Computed values

an O vacancy with added 2 H near the interface of amorphous HfO2 on amorphous InGa3Zn2O8, 2.0 Å into the amorphous HfO2 from interface 1 by DFT-r2SCAN (remark: one site in one model; includes a wider rearrangement of the stack; a lower structure may be missing; the passivant doesn't stay bonded at the defect; not checked against measurements) => E_bind (>0 if bound) with respect to 2 separate H_i at 3.8 Å inside a-HfO2, EF at the a-InGa3Zn2O8 valence-band maximum -0.45 eV, binding energy (positive if bound) relative to 2 separate atoms of interstitial H 3.8 Å into the amorphous HfO2, Fermi level at mid-gap of amorphous InGa3Zn2O8 -0.45 eV, binding energy, positive = bound, referenced to 2 separate H interstitial atoms 3.8 Å into the amorphous HfO2, at EF = EC(a-InGa3Zn2O8) -0.45 eV